Simulation summary

Ca$_2$Fe$_2$O$_5$ [Pnma, No. 62] by AM05 (remark: in its own antiferromagnetic order) -> magnetic moment 0.00 μB/atom
TiAu$_2$ [I4/mmm, No. 139] by rVV10 (remark: in its own antiferromagnetic order) -> magnetic moment 0.00 μB/atom
rhodochrosite (manganese carbonate) [No. 167] by BEEF-vdW (remark: in its own antiferromagnetic order) -> magnetic moment 0.00 μB/atom
CeNiC$_2$ [Amm2, No. 38] by HSE06+D3 -> magnetic moment 0.31 μB/atom